* zinc selenide, lithium atom occupying a zinc lattice site (Li_Zn), charge -1, atom: Zn with 4 Se at 2.41 to 2.47 Å, 4.0 Å from the defect: r2SCAN ΔSCF (remark: such values missed their lab check, which had only other elements) ΔEB(Zn 2p) relative to the perfect crystal -0.38 eV, Zn 2p initial-state CLS vs. defect-free bulk -0.39 eV, ΔEB(Zn 2p) due to final-state effects (vs. the pristine host) 0.01 eV